First-principles data

formula & space group & functional & electrical resistivity of a square nanowire 8 nm wide at 300 K (with SOC) [μΩ-cm] \\
\hline
ScPtZn & Cmcm, #63 & DFT (PBEsol) & 22.6 \\
Li$_2$PtH$_2$ & Immm, #71 & DFT (PBEsol) & 13.1 \\
ScMgIr$_2$ & Fm$\bar{3}$m, #225 & DFT (PBEsol) & 11.5 \\